TaSbO4 (space group P2_1/c); hybrid DFT (HSE06); net magnetization 0.0 μB/atom
BaLaPd2 (space group P4/mmm); DFT (r2SCAN); K0 50 GPa
Co3Al2Ge4 (space group P-3m1), (0001) surface, slab: large; learned potential, on a structure that it relaxed and DFT didn't; MLIP adsorption energy of HCOO at the MLIP-relaxed geometry, without DFT relaxation -0.76 eV
ordered Mg0.875Cd0.125CuP (space group Pm); DFT (r2SCAN); cell volume per atom 15 A^3/atom
HgCdTe2 (space group I-42d); r2SCAN+rVV10; heat of formation -0.3 eV/atom
Y2AlN3 (space group Pnma); DFT (r2SCAN); K0 135 GPa
ordered MgTe0.5S0.5 (space group I-42d), phosphorus substituting for sulfur (P_S); the study of a defect (r2SCAN, against HSE06's band edges); formation energy of the defect with the Fermi level at mid-gap, under growth conditions that favour it 0.83 eV
Cu3HfTa3O11 (space group P6_3/m); r2SCAN+U; net magnetization 0.0 μB/atom
Ti3BO (space group P21/c), (012) surface; DFT (r2SCAN); surface energy per unit area 2.4 J/m2
K3Mg2F7 (space group I4/mmm); r2SCAN+rVV10; cell volume per atom 14 A^3/atom
Ga2AlS4 (space group R-3m), non-spin-polarized; r2SCAN+rVV10; heat of formation -0.9 eV/atom
Ag3HgAl2 (space group P-6m2); DFT (r2SCAN); calculated band gap Eg 0.0 eV
Ti13Re3Pt16N6 (space group Pm-3m), (110) face; DFT (r2SCAN); surface energy per unit area 2.3 J/m2
RuAs (space group Pnma); hybrid DFT (HSE06); cell volume per atom 15 A^3/atom
Zn4ScTe6 (space group P-3m1); DFT (r2SCAN); net magnetization 0.0 μB/atom
MnIn23As8Se23Br (space group Cm), (10-1) face; r2SCAN+rVV10; surface energy per unit area 0.6 J/m2
TaNi5 (space group F-43m); DFT (r2SCAN); elastic shear modulus 117 GPa; E-modulus 303 GPa
Ni16Ag6As7 (space group Fm-3m); DFT (r2SCAN); volumetric mass density 9.44 g/cm3; energy relative to the most stable decomposition products 35 meV atom⁻¹; cohesive energy 4.00 eV/atom; density of states at the Fermi level 0.56 per eV per atom
CdI (space group P-3m1), compare: mixture; RPBE; RPBE equilibrium volume 50.48 A^3/atom; RPBE enthalpy of formation ΔHf at 0 K -0.493 eV/atom
Ni6PtGe (space group Fm-3m); DFT (r2SCAN); cell volume per atom 12 A^3/atom
TiNb2Co2NiSi3 (space group P2_1/c); DFT (r2SCAN); elastic shear modulus 131 GPa; E-modulus 327 GPa
Ir4Cu2Ga9 (space group P31m), species: Fe; DFT (r2SCAN); energy released on reaction with solid Fe 0.06 eV per Fe atom; first-step mass gain due to Fe uptake 3.7 %
NaBC (space group P-6m2), (0001) face; DFT (r2SCAN) (remark: may be polar); surface energy per unit area 1.8 J/m2
NiZn4 (space group Im-3m), (211) face, non-spin-polarized; DFT (r2SCAN); work function φ 4.4 eV
ordered ZnZr0.5Ti0.5N2 (space group P3m1); HSEsol; net magnetization 0.0 μB/atom
KZr3N4 (space group R-3m); DFT (r2SCAN); elastic shear modulus 97 GPa; E-modulus 241 GPa
DyOCl (space group R-3m); DFT (r2SCAN); K0 30 GPa
Mg3V2O8 (space group R-3m); r2SCAN+U, scaled to measurement; photoluminescence (PL) emission energy of divalent manganese from r2SCAN with a Hubbard U correction 1.61 eV
ordered OsGe0.25Si0.75 (space group R3), (3-2-12) face; DFT (r2SCAN) (remark: may be polar); surface energy per unit area 2.4 J/m2
ZnSiTeO6 (space group P312); DFT (r2SCAN); self-trapping energy of the hole polaron 0.75 eV; STH level depth 1.95 eV
La3Nd4Al8ThO24 (space group R32); DFT (r2SCAN); volumetric mass density 7.06 g/cm3; density of states at the Fermi level 0.096 per eV per atom
Ag4Zn7Al4GeTe16 (space group P-4), carriers: holes; HSE06 with spin-orbit coupling where it matters, averaged at 300 K, over all directions; HSE06 mean hole effective mass mh* 0.81 m_e